DFT results

Task: estimate the evGW0@r²SCAN result for SnSiO3 [R-3].
Answer: computed band gap 3.57 eV

Q: What does BEEF-vdW give for AcSCl [F-43m] (+1% biaxial strain in the (111) plane)?
A: The computed band gap is 3.82 eV.

Q: What does DFT-HSE06 give for Ir4SbAs3Se4 [R3]?
A: The computed band gap is 2.01 eV.

Task: estimate the DFT-HSE06 result for NaSrRhF6 [P312].
Answer: computed band gap 4.68 eV

Task: estimate the DFT-HSE06 result for In2Al5As5Sb2 [R3m].
Answer: computed band gap 1.19 eV

Task: estimate the DFT-HSE06 result for Al3RhGa2 [Immm].
Answer: computed band gap 0.00 eV

Q: What does DFT-HSE06 give for lead metatantalate (PbTa2O6) [P4/mmm] (+2.25% uniaxial strain along [001])?
A: The computed band gap is 3.09 eV.

Q: What does DFT-HSE06 give for Lu6In2O [Fm-3m]?
A: The computed band gap is 0.00 eV.